DFT results

Calculations on the (11-20) surface plane of CuPt-ordered In<sub>2</sub>SbAs (6.7-Å-thick slab) with HSE06 yield a CBM depth below vacuum of 4.33 eV.

Calculations on the (010) surface plane of monoclinic B<sub>2</sub>NAs [Cm, #8] (8.4-Å-thick slab) with PBE yield a CBM depth below vacuum of 4.25 eV.

With WC, we obtain for the (11-20) surface of Mg2Zn2S3Se [P3m1] (9.8 Å film) a CBM depth below vacuum of 3.26 eV.

Calculations on the (100) surface plane of gamma-triphosphorus pentanitride (3.9-Å-thick slab) with PBEsol yield a CBM depth below vacuum of 5.01 eV.

Calculations on the (11-20) surface plane of rhombohedral CdHgSeTe [R3m, #160] (6.7-Å-thick slab) with rev-vdW-DF2 yield a CBM depth below vacuum of 4.42 eV.

Calculations on the (100) surface of BiYO2Te [I4mm] (3.9 Å film) with LDA yield a CBM depth below vacuum of 3.07 eV.

Calculations on the (010) surface of CdZnSe2 [Pmc21] (7.2 Å film) with PBEsol yield a CBM depth below vacuum of 4.03 eV.

With PBE, we obtain for the (110) surface plane of zincblende gallium(III) phosphide [F-43m, #216] (13.5-Å-thick slab) a CBM depth below vacuum of 4.26 eV. Measurements on it find an electron affinity of 3.45 eV (single crystal, (110) face, cleaved surface, approximate preliminary value, photoemission).

With PBE, we obtain for the (110) surface plane of tetragonal BeSnP<sub>2</sub> [I-42d, #122] (7.6-Å-thick slab) a CBM depth below vacuum of 4.44 eV.

Calculations on a 2D form of hexagonal boron nitride [P-6m2, #187] (2-layer stack) with rev-vdW-DF2 (remark: doubtful) yield a CBM depth below vacuum of 1.66 eV. Measurements on BN (cubic, F-43m) find an electron affinity of -0.3 eV.

With PBE, we obtain for a 2D form of Sb<sub>2</sub>Se<sub>2</sub>Te (remark: doubtful) a CBM depth below vacuum of 4.12 eV.

Calculations on the (110) surface plane of hafnon (hafnium orthosilicate) (4.6-Å-thick slab) with PBEsol yield a CBM depth below vacuum of 3.82 eV.